At the r2SCAN level, Cu2CoSn3S8 (R-3m) shows a density of 4.88 g/cm^3.
According to r²SCAN+U, RbFeCl3·2H2O (Pcca) (remark: elastically unstable) has a density of 2.70 g/cm^3.
At the r2SCAN level, Mg2AuIn2 (I4/mmm) (remark: elastically unstable) shows a density of 7.32 g/cm^3.
At the r2SCAN level, Na5NiO2S (P4/mmm) shows a density of 2.39 g/cm^3.
At the r²SCAN+rVV10 level, Cs4Sb2O5 (Cm) shows a density of 4.90 g/cm^3.
At the r2SCAN level, Sr2GaSi3 (Pmm2) shows a density of 3.92 g/cm^3.
At the r2SCAN level, Ce2Ru2Al (Cmce) shows a density of 8.26 g/cm^3.
At the r2SCAN level, Sr2Ag5Zn2 (P4/mmm) (remark: elastically unstable) shows a density of 7.08 g/cm^3.
At the r2SCAN level, Mn2Fe3 (P4/mmm) shows a density of 7.20 g/cm^3.
According to r²SCAN+U, Sr4FeIrO8 (Cmmm) has a density of 6.23 g/cm^3.
At the r²SCAN+rVV10 level, YBiS (P4/nmm) (remark: elastically unstable) shows a density of 6.36 g/cm^3.
According to r2SCAN, Ta6WRu5 (Immm) has a density of 15.5 g/cm^3.